Calculated properties

r2SCAN predicts that a sheet of Sb2SeTe2 (+0.75% uniaxial strain along the shortest lattice vector) (remark: doubtful) has a reciprocal of the direction-averaged inverse hole effective mass of 0.508 m₀.
PET-OMat-S (machine-learned potential) predicts that CoNi3Si8 (#221) ((111) plane strained biaxially by -1.5%) has a volume per atom of 12.9 Å3/atom.